P-type transport in AgPdRhO4 (space group No. 74) was studied in HSE06 + spin-orbit coupling, where its S at carrier concentration 1e+18 cm⁻³ and T = 900 K equals 488 uV/K, its S at carrier concentration 1e+19 cm⁻³ and T = 900 K equals 624 uV/K, its S at carrier concentration 1e+20 cm⁻³ and T = 900 K equals 431 uV/K and its S at carrier concentration 1e+21 cm⁻³ and T = 900 K equals 237 uV/K.
Within r2SCAN + spin-orbit coupling, n-type carriers in YAg2ScO4 (space group No. 164) is found to have a S at carrier concentration 1e+21 cm⁻³ and T = 900 K of -88 uV/K.
P-type transport in ordered InTe0.5Se0.5 (space group No. 187) was studied in HSE06 + spin-orbit coupling, where its S at carrier concentration 1e+21 cm⁻³ and T = 900 K equals 49 uV/K.
N-type carriers in Hg2GeSiAs4 (space group No. 82) was studied in HSE06 + spin-orbit coupling, where its S at carrier concentration 1e+18 cm⁻³ and T = 900 K equals -97 uV/K and its S at carrier concentration 1e+19 cm⁻³ and T = 900 K equals -90 uV/K.
P-type transport in Ca4Mg4Fe3H22 (space group No. 215) was studied in HSE06 + spin-orbit coupling (remark: The holes are so heavy that they may hop rather than move in bands, which the calculation assumes), where its S at carrier concentration 1e+18 cm⁻³ and T = 900 K equals 957 uV/K, its S at carrier concentration 1e+19 cm⁻³ and T = 900 K equals 759 uV/K, its S at carrier concentration 1e+20 cm⁻³ and T = 900 K equals 561 uV/K and its S at carrier concentration 1e+21 cm⁻³ and T = 900 K equals 364 uV/K.
Electrons in Pt2In2O7 (space group Fd-3m) was studied in HSE06 + spin-orbit coupling, where its S at carrier concentration 1e+21 cm⁻³ and T = 900 K equals -172 uV/K.
N-type carriers in WNiP2 (space group No. 194) was studied in HSE06 + spin-orbit coupling, where its S at carrier concentration 1e+18 cm⁻³ and T = 900 K equals -8 uV/K, its S at carrier concentration 1e+19 cm⁻³ and T = 900 K equals -8 uV/K and its S at carrier concentration 1e+20 cm⁻³ and T = 900 K equals -8 uV/K.
Within HSE06 + spin-orbit coupling, p-type transport in Cu2ZnO4 (space group No. 141) is found to have a S at carrier concentration 1e+18 cm⁻³ and T = 900 K of 887 uV/K, a S at carrier concentration 1e+19 cm⁻³ and T = 900 K of 688 uV/K, a S at carrier concentration 1e+20 cm⁻³ and T = 900 K of 490 uV/K and a S at carrier concentration 1e+21 cm⁻³ and T = 900 K of 291 uV/K.
Electrons in half-Heusler TiPtGe (space group F-43m) was studied in HSE06 + spin-orbit coupling, where its S at carrier concentration 1e+18 cm⁻³ and T = 900 K equals -825 uV/K, its S at carrier concentration 1e+19 cm⁻³ and T = 900 K equals -631 uV/K, its S at carrier concentration 1e+20 cm⁻³ and T = 900 K equals -433 uV/K and its S at carrier concentration 1e+21 cm⁻³ and T = 900 K equals -240 uV/K.
Within r2SCAN + spin-orbit coupling, n-type carriers in CaIrIn4 (space group No. 51) (remark: The undoped crystal's own electrons and holes change the coefficient by 10 μV/K or more up to 10²¹ per cm³ at 300 K, up to 10²¹ at 600 K and up to 10²¹ at 900 K, and the second set's often at heavier doping and lower temperature too. Those values, of which some even have their sign reversed, hang on the overlap, and on giving electrons and holes the same relaxation time. HSE06 gives these bands no gap) is found to have a S at carrier concentration 1e+18 cm⁻³ and T = 900 K of 5 uV/K, a S at carrier concentration 1e+19 cm⁻³ and T = 900 K of 5 uV/K, a S at carrier concentration 1e+20 cm⁻³ and T = 900 K of 5 uV/K and a S at carrier concentration 1e+21 cm⁻³ and T = 900 K of 8 uV/K.
P-type transport in MgO (space group No. 194) was studied in r2SCAN + spin-orbit coupling, where its S at carrier concentration 1e+18 cm⁻³ and T = 900 K equals 838 uV/K, its S at carrier concentration 1e+19 cm⁻³ and T = 900 K equals 640 uV/K, its S at carrier concentration 1e+20 cm⁻³ and T = 900 K equals 443 uV/K and its S at carrier concentration 1e+21 cm⁻³ and T = 900 K equals 251 uV/K.
Holes in ZnS (space group P3m1) was studied in HSE06 + spin-orbit coupling, where its S at carrier concentration 1e+18 cm⁻³ and T = 900 K equals 725 uV/K, its S at carrier concentration 1e+19 cm⁻³ and T = 900 K equals 527 uV/K, its S at carrier concentration 1e+20 cm⁻³ and T = 900 K equals 332 uV/K and its S at carrier concentration 1e+21 cm⁻³ and T = 900 K equals 154 uV/K.
Within r2SCAN + spin-orbit coupling, n-type carriers in Lu2Si2O7 (space group No. 96) is found to have a S at carrier concentration 1e+21 cm⁻³ and T = 900 K of -70 uV/K.
Within HSE06 + spin-orbit coupling, holes in LuVO4 (space group Cmcm) is found to have a S at carrier concentration 1e+18 cm⁻³ and T = 900 K of 800 uV/K, a S at carrier concentration 1e+19 cm⁻³ and T = 900 K of 602 uV/K, a S at carrier concentration 1e+20 cm⁻³ and T = 900 K of 404 uV/K and a S at carrier concentration 1e+21 cm⁻³ and T = 900 K of 211 uV/K.
Within r2SCAN + spin-orbit coupling, holes in CaRhIn4 (space group Pmma) (remark: The undoped crystal's own electrons and holes change the coefficient by 10 μV/K or more up to 10²⁰ per cm³ at 300 K, up to 10²¹ at 600 K and up to 10²¹ at 900 K, and the second set's often at heavier doping and lower temperature too. Those values hang on the overlap, and on giving electrons and holes the same relaxation time. HSE06 gives these bands no gap) is found to have a S at carrier concentration 1e+18 cm⁻³ and T = 900 K of 6 uV/K, a S at carrier concentration 1e+19 cm⁻³ and T = 900 K of 6 uV/K, a S at carrier concentration 1e+20 cm⁻³ and T = 900 K of 5 uV/K and a S at carrier concentration 1e+21 cm⁻³ and T = 900 K of 5 uV/K.
P-type transport in KNiIO6 (space group No. 149) was studied in HSE06 + spin-orbit coupling (remark: The holes are so heavy that they may hop rather than move in bands, which the calculation assumes), where its S at carrier concentration 1e+18 cm⁻³ and T = 900 K equals 916 uV/K, its S at carrier concentration 1e+19 cm⁻³ and T = 900 K equals 717 uV/K, its S at carrier concentration 1e+20 cm⁻³ and T = 900 K equals 519 uV/K and its S at carrier concentration 1e+21 cm⁻³ and T = 900 K equals 319 uV/K.
Within HSE06 + spin-orbit coupling, n-type carriers in CaIn2P2 (space group No. 194) is found to have a S at carrier concentration 1e+18 cm⁻³ and T = 900 K of -639 uV/K, a S at carrier concentration 1e+19 cm⁻³ and T = 900 K of -447 uV/K, a S at carrier concentration 1e+20 cm⁻³ and T = 900 K of -266 uV/K and a S at carrier concentration 1e+21 cm⁻³ and T = 900 K of -128 uV/K.
Within r2SCAN + spin-orbit coupling, electrons in Ca2B2O5 (space group P21/c) is found to have a S at carrier concentration 1e+20 cm⁻³ and T = 900 K of -175 uV/K.
Within HSE06 + spin-orbit coupling, p-type transport in CuAuSe4 (space group No. 11) is found to have a S at carrier concentration 1e+18 cm⁻³ and T = 900 K of -5 uV/K.
P-type transport in Y3Rh9Sn3Si2 (space group No. 189) was studied in HSE06 + spin-orbit coupling, where its S at carrier concentration 1e+20 cm⁻³ and T = 900 K equals -9 uV/K.
Within r2SCAN + spin-orbit coupling, electrons in hexagonal Ge2Sb2Te5 (space group P-3m1) (remark: The undoped crystal's own electrons and holes change the coefficient by 10 μV/K or more up to 10¹⁸ per cm³ at 300 K, up to 10¹⁹ at 600 K and up to 10²⁰ at 900 K, and the second set's often at heavier doping and lower temperature too. Those values, of which some even have their sign reversed, hang on the gap, and on giving electrons and holes the same relaxation time. r2SCAN usually makes a gap too narrow. HSE06 gives these bands a gap of 0.25 eV) is found to have a S at carrier concentration 1e+18 cm⁻³ and T = 900 K of 55 uV/K, a S at carrier concentration 1e+19 cm⁻³ and T = 900 K of 0 uV/K and a S at carrier concentration 1e+20 cm⁻³ and T = 900 K of -208 uV/K.
Within HSE06 + spin-orbit coupling, p-type transport in TiCoBi (space group No. 216) is found to have a S at carrier concentration 1e+18 cm⁻³ and T = 900 K of 536 uV/K, a S at carrier concentration 1e+19 cm⁻³ and T = 900 K of 560 uV/K, a S at carrier concentration 1e+20 cm⁻³ and T = 900 K of 367 uV/K and a S at carrier concentration 1e+21 cm⁻³ and T = 900 K of 191 uV/K.
Within r2SCAN + spin-orbit coupling, p-type transport in BaCdGe (space group No. 194) (remark: The undoped crystal's own electrons and holes change the coefficient by 10 μV/K or more up to 10²⁰ per cm³ at 300 K, up to 10²⁰ at 600 K and up to 10²⁰ at 900 K, and the second set's often at heavier doping and lower temperature too. Those values, of which some even have their sign reversed, hang on the overlap, and on giving electrons and holes the same relaxation time. r2SCAN can close a real gap. HSE06 gives these bands no gap) is found to have a S at carrier concentration 1e+18 cm⁻³ and T = 900 K of -1 uV/K.
P-type transport in Cu2Al2TeS3 (space group No. 5) was studied in HSE06 + spin-orbit coupling, where its S at carrier concentration 1e+18 cm⁻³ and T = 900 K equals 786 uV/K, its S at carrier concentration 1e+19 cm⁻³ and T = 900 K equals 588 uV/K, its S at carrier concentration 1e+20 cm⁻³ and T = 900 K equals 391 uV/K and its S at carrier concentration 1e+21 cm⁻³ and T = 900 K equals 201 uV/K.